{"compound": "Zn2AcPN4", "space_group": "I-42m", "system": "neutral V_Zn, 32 atoms per supercell", "method": "r2SCAN+D4", "remark": "doubtful: the moment doesn't fit the electron count, so bands are partly filled on this k-mesh", "net spin moment of the cell [μB]": 0.882, "largest spin moment on one atom [μB]": 0.051}
{"compound": "ZnNi3O7", "space_group": "R-3", "system": "N_O (next to 3 Ni), 1/28 substitution", "method": "RS-DDH", "theoretical widest gap near the Fermi level [eV]": 1.565, "theoretical gap between filled and empty levels [eV]": 1.565, "net spin moment of the cell [μB]": 1, "largest spin moment on one atom [μB]": 0.596}
{"compound": "Ni8AgCu3Sn4", "space_group": "P4/mmm", "method": "r²SCAN", "lattice constant a [Å]": 4.249, "lattice constant c [Å]": 11.79}
{"compound": "ZnY3", "space_group": "P4/mmm", "system": "Cd_Zn, 1/8 substitution", "method": "LDA", "remark": "doubtful: it includes the strain energy of another functional's geometry", "substitution energy [eV]": 0.03}
{"compound": "Sc3SiC", "space_group": "Pm-3m", "system": "As substituting for Si, 1 in 7", "method": "HSE", "density of states within about 0.4 eV of the Fermi level [states/eV per atom]": 0.400}
{"compound": "Cu2CdSiSSe3", "space_group": "Cm", "method": "GGA-PBEsol", "hole mass (harmonic mean over directions) [m_e]": 0.259, "shear modulus (Hill average) [GPa]": 26.33, "Young's modulus (Hill average) [GPa]": 70.52, "Poisson's ratio (Hill average)": 0.339, "longitudinal speed of sound in a polycrystal [km/s]": 4.529}
{"compound": "AlRh2Nb", "space_group": "P4/mmm", "system": "neutral Rh_Al, 32 atoms per supercell", "method": "HSE", "density of states within about 0.4 eV of the Fermi level [states/eV per atom]": 0.503}
{"compound": "Sc2CoSi2", "space_group": "P4/mbm", "system": "(100) surface, 12.2 Å film", "method": "r2SCAN+rVV10", "surface energy [J/m2]": 2.04}
{"compound": "MnKCl3", "space_group": "P2_1/m", "system": "neutral Mn_i, 30 atoms per supercell", "method": "HISS", "remark": "not the ground state", "theoretical widest gap near the Fermi level [eV]": 2.098, "theoretical gap between filled and empty levels [eV]": 1.461, "net spin moment of the cell [μB]": 33, "largest spin moment on one atom [μB]": 4.546}
{"compound": "ScRbF2Cl2", "space_group": "P4/mmm", "system": "neutral V_Rb, 24 atoms per supercell", "method": "LDA", "net spin moment of the cell [μB]": 0.925, "largest spin moment on one atom [μB]": 0.084}
{"compound": "NiCaCN", "space_group": "P4/nmm", "method": "MS1", "density of states within about 0.4 eV of the Fermi level [states/eV per atom]": 0.276}
{"compound": "Hf4SSe5Te2", "space_group": "P3m1", "system": "neutral Se-on-Te antisite (site 1 of 2), 36-atom cell, from the pure elements", "method": "rev-vdW-DF2", "defect formation energy [eV]": -0.81}
{"compound": "R-Nb2O5 (010) surface", "system": "9.6 Å thin film", "method": "r²SCAN", "ionization energy [eV]": 6.58, "measured": "Nb2O5 (phase not stated): ionisation energy 7.79 eV"}
{"compound": "In3Ir2Sc3 (10-10) surface", "space_group": "P-62m", "system": "12.8 Å thin film", "method": "BEEF-vdW", "work function [eV]": 3.71}
{"compound": "Mo5VTi2", "space_group": "I4/mmm", "system": "neutral Ti_Mo (next to 8 Mo), 32-atom cell, chemical potentials of the pure elements", "method": "r²SCAN", "defect formation energy [eV]": 0.34}
{"compound": "Cu3Pt3Ti2", "space_group": "R32", "method": "HSE", "density of states within about 0.2 eV of the Fermi level [states/eV per atom]": 0.285}
{"compound": "Mg5Au6Ga", "space_group": "C2/m", "system": "neutral Mg-on-Au antisite (next to 6 Au, 1 Ga and 7 Mg), 24-atom cell, from the pure elements", "method": "MACE-MPA-0 (machine-learned potential)", "defect formation energy [eV]": 0.59}
{"compound": "YPSe4", "space_group": "P-1", "system": "2D form, layer number N = 1", "method": "rVV10", "ionization energy [eV]": 6.06}
{"compound": "GeSi7C7Sn", "space_group": "Pmm2", "system": "neutral C_i, 32-atom cell, chemical potentials of the pure elements", "method": "r²SCAN", "remark": "doubtful", "defect formation energy [eV]": 3.07}
{"compound": "NiFe3Mn (110) surface", "space_group": "I4mm", "system": "3.9 Å thin film", "method": "GGA-PBEsol", "remark": "doubtful", "mean distance to the nearest neighbour [Å]": 2.322, "distance between the film's outermost nuclei [Å]": 2.461, "shortest distance between two atoms [Å]": 2.293}
{"compound": "TiZrMg2N4", "space_group": "P2/m", "system": "neutral V_N (next to 3 Mg, 1 Ti and 2 Zr), 48-atom cell, chemical potentials of the pure elements", "method": "HSE", "remark": "doubtful: it includes the strain energy of another functional's geometry", "defect formation energy [eV]": 3.34}
{"compound": "GaIn6", "space_group": "C2/m", "system": "Si_In (next to 2 Ga and 10 In), 1/24 substitution", "method": "r²SCAN", "remark": "doubtful: it includes the strain energy of another functional's geometry", "substitution energy [eV]": 1.09}
{"compound": "Sn8Ge7Si", "space_group": "P1", "system": "Al_Sn (site 3 of 8), 1/16 substitution", "method": "vdW-DF-cx", "density of states within about 0.4 eV of the Fermi level [states/eV per atom]": 0.146}
{"compound": "Nb2ZrN3", "space_group": "R32", "system": "neutral V_Nb (site 1 of 2), 48-atom cell, chemical potentials of the pure elements", "method": "r2SCAN+SOC", "remark": "doubtful: it includes the strain energy of another functional's geometry", "defect formation energy [eV]": 3.40}